First-principles data

According to ωB97X-D3(BJ), the post-reaction complex for the gas-phase ligand metathesis InHF₂ + BH₃ → InH₂F + BH₂F (in the singlet electronic state) has a In-F distance (bond that the reaction breaks) of 2.18 Å, a In-F Mayer bond order (bond that the reaction breaks) of 0.31, a B-H distance (bond that the reaction breaks) of 3.72 Å, a B-H Mayer bond order (bond that the reaction breaks) of 0.00, a In-H distance (bond that the reaction forms) of 1.69 Å and a In-H Mayer bond order (bond that the reaction forms) of 0.95.